Crystal, Theory, Remark, Result
"trigonal Ta2C(0001) on a tetragonal BaO2(001) substrate, fit 2", r2SCAN+rVV10 with HSE06 band edges, this method failed a lab check: a barrier's change between two metals on one substrate, Schottky barrier height for electrons 3.15 eV; Schottky barrier height for holes 0.709 eV
cubic PbTe(111) on a rhombohedral Al2O3(0001) substrate, r2SCAN+rVV10, -, work of separation per unit area 0.984 J/m^2; shortest distance across the interface 2.46 Å; interfacial dipole energy -0.635 eV
hexagonal MnBi(10-10) on a rutile RuO2(100) substrate, r2SCAN+rVV10, -, work of separation per unit area 2.16 J/m^2; shortest distance across the interface 1.92 Å
tetragonal HgCdTe2(100) [zincblende (110)] on a trigonal CdAs2O6(10-10) substrate, r2SCAN+rVV10 with HSE06 band edges, -, band offset VBM(HgCdTe2) − VBM(CdAs2O6) 3.61 eV; band offset CBM(HgCdTe2) − CBM(CdAs2O6) -0.175 eV